Calculated properties

α-Al2O3 (R-3c), Si_i migration, path: the lowest for long-range travel, charge +4 by r2SCAN (remark: depends on the cell's size; a rival form or path lies close; it may have changed its form; not checked against measurements) => diffusion barrier at -2% equibiaxial strain in the (001) plane 2.805 eV
gas-phase reaction Al(NMe2)(OH)2 → Al(OH)2 + NMe2 by a collision-limit estimate on r2SCAN-D4//PBE0-D3(BJ) (remark: not checked against measurements) => log10 of the upper limit to the high-pressure-limit rate constant (s⁻¹) at 200 °C -19.7, log10 of the upper limit to the high-pressure-limit rate constant (s⁻¹) at 300 °C -13.0, log10 of the upper limit to the high-pressure-limit rate constant (s⁻¹) at 400 °C -8.3
reaction NbH3Cp2(g) + 2 SiHCl3(g) + 11/6 H2(g) → NbSi2(s) + CpH(g) + 5/3 CH3CCH(g) + 6 HCl(g) by optB88-vdW//rev-vdW-DF2 (remark: this method missed its lab check, putting depositions too far uphill) => reaction energy (electronic) 6.53 eV, reaction free energy at 200 °C with each gas at 1 bar 3.61 eV, reaction free energy at 300 °C with each gas at 1 bar 3.00 eV, reaction free energy at 400 °C with each gas at 1 bar 2.39 eV
amorphous TiO2 with 4.1×10¹⁴ OH/cm², reaction Hf(OtBu)4 → Hf(OtBu)3* + OtBu* (Hf(OtBu)4 = tetrakis(tert-butoxo)hafnium), 1.46 nm² cell by optB88-vdW//r2SCAN+rVV10 (remark: r2SCAN+rVV10 missed its lab check on barriers; crowded by its periodic images; one patch of a glass that a learned potential made) => E_a from the adsorbed state 0.34 eV, TS energy relative to separated reactants -2.32 eV
a free-standing (010) film of 6 cation layers cut from polar orthorhombic (Pca21) Hf0.5Zr0.5O2, polar axis c, Hf and Zr in alternate planes, with 2 HCl taken up on each face per 27 Å² cell by r2SCAN+rVV10 (remark: not checked against measurements) => mean cation–anion bond length in cation layer 1 (numbered from the surface, average of the two faces) 2.216 Å, mean cation–anion bond length in cation layer 2 (numbered from the surface, average of the two faces) 2.138 Å, mean cation–anion bond length in cation layer 3 (numbered from the surface, average of the two faces) 2.141 Å
dissociation of adsorbed CH3N into adsorbed CH3 and adsorbed N on the Si-terminated (021) surface of C49-TiSi2 (indexed with a < c < b) by rev-vdW-DF2 => length of the breaking C-N bond in the transition state 2.07 Å, ν_imag of the transition state (magnitude, slab frozen) 561 cm^-1, net Bader charge of the adsorbate at the transition state -1.83 e, ZPE correction to E_a,fwd -0.12 eV
gas-phase reaction Co(MeCp)(CO)2 → Co(MeCp)(CO) + CO by a collision-limit estimate on r2SCAN-D4//PBE0-D3(BJ) (remark: not checked against measurements) => log10 of the upper limit to the high-pressure-limit rate constant (s⁻¹) at 200 °C -2.8, log10 of the upper limit to the high-pressure-limit rate constant (s⁻¹) at 300 °C 1.0, log10 of the upper limit to the high-pressure-limit rate constant (s⁻¹) at 400 °C 3.6
MoOCp adsorbed on Mo(110) by rev-vdW-DF2 => adsorbate net charge from Bader charge analysis -1.49 e, ΔΦ (after minus before adsorption) at one adsorbate per 1.12 nm² -0.88 eV, largest harmonic frequency of the adsorbed species 3112 cm^-1
wurtzite-structure AlN with an overall cation-site Sc fraction of 41.7% and the dopants placed only in every other basal plane, stress-free, Al28Sc20N48 cell, uniform polarization reversal through the layered hexagonal structure by LDA => P_sp (half the switching charge along c) 109.1 μC/cm²
gaseous ZnMe(nBu) by PBE0-D3(BJ) => shortest centre–ligand Zn–C bond length 1.929 Å, r_max(Zn–C), central atom to ligand 1.942 Å, intrinsic atomic orbital (IAO) charge of the central Zn atom 1.16 e, Q_Bader of the central Zn 0.81 e
interstitial Ru in amorphous Si3N4, mean over cells' lowest sites by DD-PBE0 on r2SCAN geometries (remark: not checked against measurements; a learned potential made the glass; the guest binds to a flaw of the glass in some cells) => (+3/+2) triple donor level above the valence band 0.55 eV, (+2/+1) double donor level above the valence band 1.68 eV, (+1/0) donor level above the valence band 2.13 eV, acceptor ionization energy (0/-1) 2.84 eV
zinc-blende GaAs (F-43m), vacancy of As next to interstitial H, in its lowest form at each charge by HSE06 (remark: it may have changed its form) => charge transition level ε(+2/0) relative to the VBM at -2% biaxial strain in the (001) plane, most favorable defect orientation 0.242 eV
pre-reaction complex of the gas-phase addition MoO2F2 + CH3OH → MoO(CH3O)(OH)F2, singlet by PBE0-D3(BJ)//ωB97X-D3(BJ) (remark: not checked against measurements) => relative enthalpy at 298 K (vs. separated reactants) -55.4 kJ/mol
the reaction AlH3Cl* → AlH3* + Cl* on Al-terminated RuAl(100) by RPBE//rev-vdW-DF2 => E_a from the adsorbed reactant 0.63 eV
the gas-phase reaction Si(NMe2)3(OCH2CF3) → Si(NMe2)3 + OCH2CF3 by a collision-limit estimate on r2SCAN-D4//PBE0-D3(BJ) (remark: not checked against measurements) => log10 of the upper limit to the high-pressure-limit rate constant (s⁻¹) at 200 °C -31.8, log10 of the upper limit to the high-pressure-limit rate constant (s⁻¹) at 300 °C -22.5, log10 of the upper limit to the high-pressure-limit rate constant (s⁻¹) at 400 °C -16.0
Pt_Ir in Ir(100) (site depth 1.8 Å) by r2SCAN+rVV10 on rescaled rev-vdW-DF2 geometries (remark: the same calculation in rev-vdW-DF2 missed its lab check on pure metals; the real surface reconstructs, unlike this one) => Pt-for-Ir substitution energy vs. solid platinum and iridium 0.35 eV, E_seg (vs. equivalent site 3.8 Å deep, negative when this site is preferred) 0.18 eV
polar o-phase (Pca21) HfO2 (101) film with 6 layers of metal ions and vacuum on both sides, polar axis c, with 3 H2O taken up on each face and 1 × (H⁺ taken off on the positive face and H⁺ added on the negative face) per 36 Å² cell by HSE06 on r2SCAN+rVV10 geometries (remark: not checked against measurements) => surface energy (mean of both faces, relative to the crystal and free H2O at 0 K) -0.04 J m-2, formation energy relative to monoclinic P21/c bulk and gas-phase H2O at 0 K 59.2 meV per cation, total energy of the corresponding bulk phase relative to the bulk m-phase (P21/c) 72.4 meV per cation, H2O adsorption energy per cell relative to the bare film (negative = favorable) -8.908 eV
methylated amorphous SiO2 (a model of SiOCH), with 2.8 Si-CH3 and 1.4 OH per nm², reaction O-H* + AlH3(NMe3) → O-AlH2(NMe3)* + H2 (AlH3(NMe3) = trihydrido(trimethylamine)aluminium), 1.45 nm² cell by HSE06-D3(BJ)//r2SCAN+rVV10 (remark: not checked against measurements; one patch of a glass that a learned potential made; the slab may have a lower form) => reaction energy to the adsorbed products, relative to the separated reactants -1.99 eV, reaction energy including product desorption, relative to the separated reactants -1.93 eV, reaction energy for desorption of the gaseous product 0.06 eV
bare W(110), reaction Mo(PhEt)2 → C16H19Mo* + H* (by C-H scission; Mo(PhEt)2 = bis(ethylbenzene)molybdenum) at a full inhibitor layer of ethanol (bound by EtOH → C2H5O* + ½ H2; 6.7 per nm²), less one molecule per cell,, 1.48 nm² cell, gas at 10 Pa by transition-state theory on rev-vdW-DF2//r2SCAN+rVV10 (remark: not checked against measurements; an unconfirmed saddle; assumes that the H is carried off; the inhibitors move aside, over an unknown barrier; the reference layer relaxed to a lower form; with estimated vibrations) => base-10 logarithm of the per-site net rate in s⁻¹ at 150 °C, assuming no competing reactions -12.6, base-10 logarithm of the per-site net rate in s⁻¹ at 250 °C, assuming no competing reactions -10.8, base-10 logarithm of the per-site net rate in s⁻¹ at 350 °C, assuming no competing reactions -9.5
a-SiC:H with 42 at.% H (modeled as Si40C44H60), reaction Si-Si + NH3 → Si-NH2 + H-Si of one molecule with one Si-Si bond, at one 2.31 Å bond picked as typical, with the attacked Si bonded to 1 H, 2 C and 1 Si, and the leaving Si to 2 C and 2 Si at angles of 103°, 113° and 114° to the bond by r2SCAN on r2SCAN+rVV10 geometries (remark: barely checked against measurements; the glass is a bond-switching model; other bonds change too; probably about 0.2 eV too low, to judge by coupled cluster on molecules) => E_TS (vs. free gas + empty glass) 3.16 eV, reaction barrier measured from the molecule's most stable state beside the bond 3.00 eV
interstitial H near the interface of Si4O5N2 on Si(001), 2.5 Å into the Si from interface 2, bonded to 2 Si at charge +1, bonded to 1 Si at charge -1 by HSE06 (remark: one site in one model; this method missed its lab check) => A_iso(29Si) of the atom with the highest spin population, q = 0 -140.3 MHz
slab model of the monoclinic HfO2 (-111) surface (P21/c, free-standing, 6 cation layers), bare, doped with 2 Sc for Hf and 1 O vacancy per 44 Å² cell, dopants in the outermost cation layer by r2SCAN+rVV10 (remark: not checked against measurements; the k-mesh can miss a band edge) => ionization energy of the surface near the dopants 6.01 eV, IE (face away from the dopants) 6.84 eV, EA (surface nearest the dopants) 1.89 eV, E_EA at the face opposite the dopant side 2.73 eV, calculated band gap (counting any surface states) 4.11 eV
amorphous phase of In-Ga-Zn-O with 2:3:1 cation stoichiometry, O atom (neighbours Ga at 1.84 Å (which has 4 O), Ga at 1.90 Å (5 O), Ga at 2.16 Å (4 O), Ga at 2.25 Å (5 O); 2.34 Å from the defect) at an O vacancy (charge +1; the missing O was bonded to 1 In, 2 Ga and 1 Zn; nearest metals Ga at 1.8 Å, Ga at 2.3 Å, In at 2.3 Å, Zn at 2.8 Å and Ga at 3.4 Å) by LAK on r2SCAN geometries (remark: not checked against measurements; a learned potential made the glass; this form is never the stable one in HSE06) => ¹⁷O isotropic hyperfine coupling constant -51.4 MHz, smallest-magnitude ¹⁷O A-tensor principal component -41.9 MHz, ¹⁷O hyperfine tensor eigenvalue of second-largest magnitude -42.1 MHz, principal value of A(¹⁷O) with the largest magnitude -70.1 MHz
silicon–carbon bond cleavage by HF under aqueous conditions for SiC or SiCO modeled as the cluster Si(CH2SiH3)F2-CH2SiH3, 3 further explicit waters, etchant at 1 mol/L, associative path by r2SCAN-D4/SMD//B3LYP-D4 (remark: this method missed its lab check) => effective activation Gibbs energy at 25 °C (maximum rise above the lowest preceding minimum, reactants included) 142.4 kJ/mol, log10(k_Eyring/s⁻¹) per bond at 25 °C with 1 mol/L etchant -12.1